First-principles data

Compound & Symmetry & Case & Method & Remark & Result \\
\hline
α-quartz silicon dioxide & P3_221 & defect pair of fluorine replacing oxygen and carbon replacing oxygen (FO–CO), M_tot = 1 μ_B at q = 0, M_tot = 0 μ_B at q = -1 & DD-r2SCAN & such values missed their lab check & lattice relaxation energy in charge state 0, starting from the relaxed structure of charge state -1 1.24 eV; electron–phonon coupling strength (Huang–Rhys factor) in charge state 0, from the geometry of charge state -1 20; effective vibrational energy ħΩ of the charge 0 state along the 0/-1 configuration coordinate 53 meV; lattice relaxation energy in charge state -1, starting from the relaxed structure of charge state 0 1.25 eV; electron–phonon coupling strength (Huang–Rhys factor) in charge state -1, from the geometry of charge state 0 19; effective vibrational energy ħΩ of the charge -1 state along the 0/-1 configuration coordinate 56 meV \\
zinc-blende GaP & F-43m & Ta on Ga's site, net spin 2 μB at charge 0 and 1 μB at charge -1 & DD-r2SCAN & the spin is unsure; such values missed their lab check & lattice relaxation energy in charge state 0, starting from the relaxed structure of charge state -1 0.08 eV; electron–phonon coupling strength (Huang–Rhys factor) in charge state 0, from the geometry of charge state -1 3.0; effective vibrational energy ħΩ of the charge 0 state along the 0/-1 configuration coordinate 23 meV; lattice relaxation energy in charge state -1, starting from the relaxed structure of charge state 0 0.08 eV; electron–phonon coupling strength (Huang–Rhys factor) in charge state -1, from the geometry of charge state 0 2.9; effective vibrational energy ħΩ of the charge -1 state along the 0/-1 configuration coordinate 23 meV \\
zinc-blende GaSb & F-43m & O on Sb's site, net spin 1 μB at charge 0 and 0 μB at charge -1, in a metastable form at charge -1 & HISS & one charge is never the lowest (negative U); such values missed their lab check & lattice relaxation energy in charge state 0, starting from the relaxed structure of charge state -1 0.39 eV; electron–phonon coupling strength (Huang–Rhys factor) in charge state 0, from the geometry of charge state -1 34; effective vibrational energy ħΩ of the charge 0 state along the 0/-1 configuration coordinate 11 meV; lattice relaxation energy in charge state -1, starting from the relaxed structure of charge state 0 0.27 eV; electron–phonon coupling strength (Huang–Rhys factor) in charge state -1, from the geometry of charge state 0 23; effective vibrational energy ħΩ of the charge -1 state along the 0/-1 configuration coordinate 12 meV \\
hafnium zirconate & Pc & defect pair of an oxygen vacancy defect and magnesium replacing hafnium (VO–MgHf), O site, CN = 2 Hf + 1 Zr, ⟨d⟩ = 2.11 Å, M = 1 μB (q = +1) and 0 μB (q = 0) & HSE & one charge is never the lowest (negative U); from an extrapolated curve; such values missed their lab check & lattice relaxation energy in charge state +1, starting from the relaxed structure of charge state 0 1.20 eV; electron–phonon coupling strength (Huang–Rhys factor) in charge state +1, from the geometry of charge state 0 31 \\
antiferrodistortive strontium titanium oxide & - & titanium vacancy defect (VTi), net magnetization 1 μB (q = -1), 0 μB (q = -2), metastable geometry for q = -2 & HSE & one charge is never the lowest (negative U); depends on the cell's size; may include a distortion of the host itself; such values missed their lab check & lattice relaxation energy in charge state -1, starting from the relaxed structure of charge state -2 1.43 eV; electron–phonon coupling strength (Huang–Rhys factor) in charge state -1, from the geometry of charge state -2 37; effective vibrational energy ħΩ of the charge -1 state along the -1/-2 configuration coordinate 33 meV; lattice relaxation energy in charge state -2, starting from the relaxed structure of charge state -1 1.51 eV; electron–phonon coupling strength (Huang–Rhys factor) in charge state -2, from the geometry of charge state -1 38; effective vibrational energy ħΩ of the charge -2 state along the -1/-2 configuration coordinate 35 meV \\
zinc blende boron nitride & - & titanium replacing boron (TiB), M_tot = 0 μ_B at q = +1, M_tot = 1 μ_B at q = 0 & DD-r2SCAN & such values missed their lab check & lattice relaxation energy in charge state +1, starting from the relaxed structure of charge state 0 0.54 eV; electron–phonon coupling strength (Huang–Rhys factor) in charge state +1, from the geometry of charge state 0 4.5; effective vibrational energy ħΩ of the charge +1 state along the +1/0 configuration coordinate 111 meV; lattice relaxation energy in charge state 0, starting from the relaxed structure of charge state +1 0.56 eV; electron–phonon coupling strength (Huang–Rhys factor) in charge state 0, from the geometry of charge state +1 4.6; effective vibrational energy ħΩ of the charge 0 state along the +1/0 configuration coordinate 113 meV \\
4H-carborundum & P6_3mc & defect pair of phosphorus replacing silicon and phosphorus replacing carbon (PSi–PC), hexagonal C site plus cubic (k) Si site, M(q = +1) = 1 μ_B, M(q = 0) = 0 μ_B & HISS & one charge is never the lowest (negative U); such values missed their lab check & lattice relaxation energy in charge state +1, starting from the relaxed structure of charge state 0 0.95 eV; electron–phonon coupling strength (Huang–Rhys factor) in charge state +1, from the geometry of charge state 0 17; effective vibrational energy ħΩ of the charge +1 state along the +1/0 configuration coordinate 52 meV; lattice relaxation energy in charge state 0, starting from the relaxed structure of charge state +1 0.70 eV; electron–phonon coupling strength (Huang–Rhys factor) in charge state 0, from the geometry of charge state +1 13; effective vibrational energy ħΩ of the charge 0 state along the +1/0 configuration coordinate 50 meV \\
rhombohedral LaAlO3 & R-3c & N on O's site, net spin 0 μB at charge +3 and 1 μB at charge +2, in a metastable form at charge +3 & r²SCAN & one charge is never the lowest (negative U); one charge would lose its carrier to a band; from an extrapolated curve; such values missed their lab check & lattice relaxation energy in charge state +3, starting from the relaxed structure of charge state +2 0.73 eV; lattice relaxation energy in charge state +2, starting from the relaxed structure of charge state +3 4.80 eV \\
wurtzite zinc(II) oxide & - & defect pair of an oxygen vacancy defect and magnesium replacing zinc (VO–MgZn), M_tot = 0 μ_B at q = +2, M_tot = 1 μ_B at q = +1 & r²SCAN & one charge is never the lowest (negative U); the pair isn't bound at some charges; from an extrapolated curve; such values missed their lab check & lattice relaxation energy in charge state +1, starting from the relaxed structure of charge state +2 0.75 eV; electron–phonon coupling strength (Huang–Rhys factor) in charge state +1, from the geometry of charge state +2 41 \\
diamond cubic elemental silicon & - & defect pair of carbon on a lattice site and bismuth on a lattice site (CSi–BiSi), M_tot = 0 μ_B at q = +1, M_tot = 1 μ_B at q = 0 & r²SCAN & such values missed their lab check & lattice relaxation energy in charge state +1, starting from the relaxed structure of charge state 0 0.26 eV; electron–phonon coupling strength (Huang–Rhys factor) in charge state +1, from the geometry of charge state 0 8.4; effective vibrational energy ħΩ of the charge +1 state along the +1/0 configuration coordinate 30 meV; lattice relaxation energy in charge state 0, starting from the relaxed structure of charge state +1 0.15 eV; electron–phonon coupling strength (Huang–Rhys factor) in charge state 0, from the geometry of charge state +1 7.0; effective vibrational energy ħΩ of the charge 0 state along the +1/0 configuration coordinate 22 meV \\
baddeleyite-type hafnium dioxide & - & nickel in an interstitial position (Ni(i)), M_tot = 0 μ_B at q = 0, M_tot = 1 μ_B at q = -1 & HSE & one charge is never the lowest (negative U); such values missed their lab check & lattice relaxation energy in charge state 0, starting from the relaxed structure of charge state -1 1.16 eV; electron–phonon coupling strength (Huang–Rhys factor) in charge state 0, from the geometry of charge state -1 28; effective vibrational energy ħΩ of the charge 0 state along the 0/-1 configuration coordinate 35 meV; effective vibrational energy ħΩ of the charge -1 state along the 0/-1 configuration coordinate 31 meV \\
alpha-quartz germanium oxide & P3_121 & germanium vacancy defect (VGe), net magnetization 0 μB (q = 0), 1 μB (q = -1), metastable geometry for q = -1 & HSE & one charge is never the lowest (negative U); such values missed their lab check & lattice relaxation energy in charge state 0, starting from the relaxed structure of charge state -1 1.87 eV; electron–phonon coupling strength (Huang–Rhys factor) in charge state 0, from the geometry of charge state -1 82; effective vibrational energy ħΩ of the charge 0 state along the 0/-1 configuration coordinate 20 meV; effective vibrational energy ħΩ of the charge -1 state along the 0/-1 configuration coordinate 17 meV; FWHM at 0 K of the luminescence from hole capture by a centre of charge -1 0.51 eV \\
disilicon dinitride oxide & Cmc2_1 & bismuth replacing silicon (BiSi), M_tot = 0 μ_B at q = +1, M_tot = 1 μ_B at q = 0 & HSE & such values missed their lab check & lattice relaxation energy in charge state +1, starting from the relaxed structure of charge state 0 1.15 eV; electron–phonon coupling strength (Huang–Rhys factor) in charge state +1, from the geometry of charge state 0 43; effective vibrational energy ħΩ of the charge +1 state along the +1/0 configuration coordinate 22 meV; lattice relaxation energy in charge state 0, starting from the relaxed structure of charge state +1 1.19 eV; electron–phonon coupling strength (Huang–Rhys factor) in charge state 0, from the geometry of charge state +1 41; effective vibrational energy ħΩ of the charge 0 state along the +1/0 configuration coordinate 24 meV \\
beta-trisilicon tetranitride & - & defect pair of antisite silicon on the nitrogen sublattice and magnesium replacing silicon (SiN–MgSi), N site, CN = 3 (Si), d_avg = 1.73 Å, M = 1 μB (q = 0), 0 μB (q = -1), metastable at q = 0 & DD-r2SCAN & it has rearranged away from the named sites; such values missed their lab check & lattice relaxation energy in charge state 0, starting from the relaxed structure of charge state -1 1.09 eV; electron–phonon coupling strength (Huang–Rhys factor) in charge state 0, from the geometry of charge state -1 30; effective vibrational energy ħΩ of the charge 0 state along the 0/-1 configuration coordinate 32 meV; lattice relaxation energy in charge state -1, starting from the relaxed structure of charge state 0 1.07 eV; electron–phonon coupling strength (Huang–Rhys factor) in charge state -1, from the geometry of charge state 0 27; effective vibrational energy ħΩ of the charge -1 state along the 0/-1 configuration coordinate 34 meV \\
cubic indium sesquioxide & - & defect pair of hydrogen in an interstitial position and zinc replacing indium (H(i)–Zn(In)), In site, CN = 6 (O), d_avg = 2.19 Å, M = 1 μB (q = +1), 0 μB (q = 0), metastable at q = 0 & DD-r2SCAN & such values missed their lab check & lattice relaxation energy in charge state +1, starting from the relaxed structure of charge state 0 0.88 eV; electron–phonon coupling strength (Huang–Rhys factor) in charge state +1, from the geometry of charge state 0 28; effective vibrational energy ħΩ of the charge +1 state along the +1/0 configuration coordinate 26 meV; lattice relaxation energy in charge state 0, starting from the relaxed structure of charge state +1 1.27 eV; electron–phonon coupling strength (Huang–Rhys factor) in charge state 0, from the geometry of charge state +1 38; effective vibrational energy ħΩ of the charge 0 state along the +1/0 configuration coordinate 30 meV \\
2H-aluminium nitride & - & yttrium replacing aluminum (YAl), M_tot = 1 μ_B at q = +1, M_tot = 0 μ_B at q = 0 & DD-r2SCAN & such values missed their lab check & lattice relaxation energy in charge state +1, starting from the relaxed structure of charge state 0 0.77 eV; electron–phonon coupling strength (Huang–Rhys factor) in charge state +1, from the geometry of charge state 0 16; effective vibrational energy ħΩ of the charge +1 state along the +1/0 configuration coordinate 41 meV; lattice relaxation energy in charge state 0, starting from the relaxed structure of charge state +1 0.87 eV; electron–phonon coupling strength (Huang–Rhys factor) in charge state 0, from the geometry of charge state +1 17; effective vibrational energy ħΩ of the charge 0 state along the +1/0 configuration coordinate 44 meV \\
α-gallium(III) nitride & - & defect pair of arsenic replacing nitrogen and arsenic replacing nitrogen (AsN–AsN), M_tot = 0 μ_B at q = +2, M_tot = 1 μ_B at q = +1 & DD-r2SCAN & such values missed their lab check & lattice relaxation energy in charge state +2, starting from the relaxed structure of charge state +1 0.83 eV; electron–phonon coupling strength (Huang–Rhys factor) in charge state +2, from the geometry of charge state +1 30; effective vibrational energy ħΩ of the charge +2 state along the +2/+1 configuration coordinate 24 meV; lattice relaxation energy in charge state +1, starting from the relaxed structure of charge state +2 1.03 eV; electron–phonon coupling strength (Huang–Rhys factor) in charge state +1, from the geometry of charge state +2 43; effective vibrational energy ħΩ of the charge +1 state along the +2/+1 configuration coordinate 21 meV \\
HfSiO4 & I41/amd & Sb on Hf's site, net spin 1 μB at charge -4 and 0 μB at charge -5 & r²SCAN & one charge is never the lowest (negative U); it has rearranged away from the named sites; an unsure charge correction; such values missed their lab check & lattice relaxation energy in charge state -4, starting from the relaxed structure of charge state -5 1.27 eV; electron–phonon coupling strength (Huang–Rhys factor) in charge state -4, from the geometry of charge state -5 37; effective vibrational energy ħΩ of the charge -4 state along the -4/-5 configuration coordinate 29 meV; lattice relaxation energy in charge state -5, starting from the relaxed structure of charge state -4 1.16 eV; electron–phonon coupling strength (Huang–Rhys factor) in charge state -5, from the geometry of charge state -4 33; effective vibrational energy ħΩ of the charge -5 state along the -4/-5 configuration coordinate 28 meV \\
hexagonal lanthanum(III) oxide & P-3m1 & oxygen interstitial (O(i)), net magnetization 0 μB (q = 0), 1 μB (q = -1), metastable geometry for q = -1 & DD-r2SCAN & one charge is never the lowest (negative U); such values missed their lab check & lattice relaxation energy in charge state 0, starting from the relaxed structure of charge state -1 1.06 eV; electron–phonon coupling strength (Huang–Rhys factor) in charge state 0, from the geometry of charge state -1 31; effective vibrational energy ħΩ of the charge 0 state along the 0/-1 configuration coordinate 29 meV; effective vibrational energy ħΩ of the charge -1 state along the 0/-1 configuration coordinate 28 meV \\
indium gallium zinc oxide & P2/m & defect pair of fluorine in an interstitial position and hafnium replacing indium (F(i)–Hf(In)), ordered cation arrangement, at the In site with 6 O nearest neighbours, mean distance 2.19 Å, net magnetization 0 μB in charge state +2 and 1 μB in charge state +1 & r²SCAN & the same atoms are lower as another defect; a lower electronic state was found; one charge would lose its carrier to a band; such values missed their lab check & lattice relaxation energy in charge state +2, starting from the relaxed structure of charge state +1 0.44 eV \\
α-Al2O3 & R-3c & C on O's site, net spin 0 μB at charge +2 and 1 μB at charge +1 & r²SCAN & it has rearranged away from the named sites; a lower electronic state was found; one charge is never the lowest (negative U); such values missed their lab check & lattice relaxation energy in charge state +2, starting from the relaxed structure of charge state +1 1.96 eV; electron–phonon coupling strength (Huang–Rhys factor) in charge state +2, from the geometry of charge state +1 29; effective vibrational energy ħΩ of the charge +2 state along the +2/+1 configuration coordinate 62 meV; lattice relaxation energy in charge state +1, starting from the relaxed structure of charge state +2 4.29 eV; electron–phonon coupling strength (Huang–Rhys factor) in charge state +1, from the geometry of charge state +2 77; effective vibrational energy ħΩ of the charge +1 state along the +2/+1 configuration coordinate 53 meV \\
rutile stannic oxide & - & gallium replacing tin (GaSn), net magnetization 2 μB (q = +1), 1 μB (q = 0), metastable geometry for q = 0 & DD-r2SCAN & from an extrapolated curve; such values missed their lab check & lattice relaxation energy in charge state +1, starting from the relaxed structure of charge state 0 1.32 eV; electron–phonon coupling strength (Huang–Rhys factor) in charge state +1, from the geometry of charge state 0 42 \\
zinc blende SiGe & - & defect pair of a silicon vacancy defect and phosphorus replacing silicon (VSi–PSi), chemically ordered alloy, total spin moment of 2 μ_B in the -1 charge state and 1 μ_B in the -2 charge state & HISS & the same atoms are lower as another defect; the spin is unsure; such values missed their lab check & lattice relaxation energy in charge state -1, starting from the relaxed structure of charge state -2 0.23 eV; electron–phonon coupling strength (Huang–Rhys factor) in charge state -1, from the geometry of charge state -2 18; effective vibrational energy ħΩ of the charge -1 state along the -1/-2 configuration coordinate 13 meV; lattice relaxation energy in charge state -2, starting from the relaxed structure of charge state -1 0.19 eV; electron–phonon coupling strength (Huang–Rhys factor) in charge state -2, from the geometry of charge state -1 16; effective vibrational energy ħΩ of the charge -2 state along the -1/-2 configuration coordinate 12 meV \\
dicopper oxide & Pn-3m & magnesium replacing copper (MgCu), net magnetization 1 μB (q = 0), 0 μB (q = -1), metastable geometry for q = -1 & HISS & it has rearranged away from the named sites; from an extrapolated curve; such values missed their lab check & lattice relaxation energy in charge state -1, starting from the relaxed structure of charge state 0 0.70 eV \\
cubic BAs & F-43m & Ni on B's site, net spin 3 μB at charge 0 and 2 μB at charge -1 & DD-r2SCAN & such values missed their lab check & lattice relaxation energy in charge state 0, starting from the relaxed structure of charge state -1 0.17 eV; electron–phonon coupling strength (Huang–Rhys factor) in charge state 0, from the geometry of charge state -1 8.7; effective vibrational energy ħΩ of the charge 0 state along the 0/-1 configuration coordinate 19 meV; lattice relaxation energy in charge state -1, starting from the relaxed structure of charge state 0 0.15 eV; electron–phonon coupling strength (Huang–Rhys factor) in charge state -1, from the geometry of charge state 0 8.0; effective vibrational energy ħΩ of the charge -1 state along the 0/-1 configuration coordinate 19 meV \\
GeSi3 & P-4m2 & niobium replacing silicon (NbSi), ordered alloy, 2g site coordinated by 2 Si and 2 Ge, mean distance 2.38 Å & r2SCAN with HSE06 band edges & a charge may not be stable; unreliable, as a larger cell changes the relaxation energy greatly; this method missed its lab check on levels & Franck–Condon relaxation energy on electron trapping by the +1 charge state 0.34 eV; ⟨ħω⟩ (e⁻ capture, initial q = +1) 17 meV \\
ZB gallium(III) arsenide & - & carbon in an interstitial position (C(i)), M_tot = 2 μ_B at q = 0, M_tot = 1 μ_B at q = -1 & HSE & the spin is unsure; such values missed their lab check & lattice relaxation energy in charge state 0, starting from the relaxed structure of charge state -1 0.37 eV; lattice relaxation energy in charge state -1, starting from the relaxed structure of charge state 0 0.50 eV \\
cubic yttrium(III) oxide & - & hafnium replacing yttrium (HfY), Y site, CN = 6 (O), d_avg = 2.28 Å, M = 1 μB (q = 0), 0 μB (q = -1), metastable at q = 0 & r²SCAN & from an extrapolated curve; such values missed their lab check & lattice relaxation energy in charge state -1, starting from the relaxed structure of charge state 0 0.80 eV; electron–phonon coupling strength (Huang–Rhys factor) in charge state -1, from the geometry of charge state 0 31 \\
anatase titania & - & copper replacing titanium (CuTi), M_tot = 4 μ_B at q = +1, M_tot = 3 μ_B at q = 0 & r²SCAN & the same atoms are lower as another defect; from an extrapolated curve; such values missed their lab check & lattice relaxation energy in charge state +1, starting from the relaxed structure of charge state 0 0.67 eV; electron–phonon coupling strength (Huang–Rhys factor) in charge state +1, from the geometry of charge state 0 16 \\
beta-gallia & C2/m & defect pair of a gallium vacancy defect and magnesium replacing gallium (VGa–MgGa), Ga sites: CN = 4 to O, d_avg = 1.84 Å, and CN = 4 to O, d_avg = 1.84 Å, M = 1 μB (q = +1), 2 μB (q = 0), metastable at q = 0 & DD-r2SCAN & the same atoms are lower as another defect; one charge is never the lowest (negative U); the pair isn't bound at some charges; such values missed their lab check & lattice relaxation energy in charge state +1, starting from the relaxed structure of charge state 0 1.71 eV \\
calcium difluoride & Fm-3m & yttrium replacing calcium (YCa), net magnetization 1 μB (q = 0), 0 μB (q = -1), metastable geometry for q = -1 & HSE & one charge is never the lowest (negative U); one charge would lose its carrier to a band; from an extrapolated curve; such values missed their lab check & lattice relaxation energy in charge state -1, starting from the relaxed structure of charge state 0 1.13 eV; electron–phonon coupling strength (Huang–Rhys factor) in charge state -1, from the geometry of charge state 0 26 \\
C & Fd-3m & interstitial C, net spin 0 μB at charge 0 and 1 μB at charge -1 & HISS & the spin is unsure; may be a broken-symmetry spin state; such values missed their lab check & lattice relaxation energy in charge state 0, starting from the relaxed structure of charge state -1 0.06 eV; electron–phonon coupling strength (Huang–Rhys factor) in charge state 0, from the geometry of charge state -1 0.66; effective vibrational energy ħΩ of the charge 0 state along the 0/-1 configuration coordinate 97 meV; lattice relaxation energy in charge state -1, starting from the relaxed structure of charge state 0 0.06 eV; electron–phonon coupling strength (Huang–Rhys factor) in charge state -1, from the geometry of charge state 0 0.65; effective vibrational energy ħΩ of the charge -1 state along the 0/-1 configuration coordinate 96 meV \\